According to r²SCAN, NaTaSb2O8 (space group Cmmm) has a mh* along b of 2.0 m_e, a m*h,a of 2.4 m_e and a hole eff. mass (c direction) of 2.8 m_e. According to r²SCAN, AgNbMoO6 (space group P-31c) has an ab-plane hole mass of 1.4 m_e and a hole eff. mass (c direction) of 0.74 m_e. At the r2SCAN+rVV10 level, SrHfS3 (space group R-3) shows an ab-plane hole mass of 1.5 m_e and a hole eff. mass (c direction) of 0.53 m_e. According to r2SCAN+rVV10, BeSe (space group P-3m1) has an ab-plane hole mass of 0.65 m_e and a hole eff. mass (c direction) of 4.3 m_e.